Compound  Case  Theory  Remark  Maximum depth d_max of F below the topmost host atom (negative above it) [Å]  Minimum projectile–W separation during the impact [Å]  Energy of the most energetic W recoil in the target [eV]
clean (110)-oriented tungsten surface  one impact of a neutral 5 eV F atom, normal incidence, impact line 0.87 Å from a top W atom and 0.84 Å from another W atom 2.1 Å below the top, slab at 0 K  r2SCAN molecular dynamics  one trajectory, not a mean  -1.11  1.46  1.55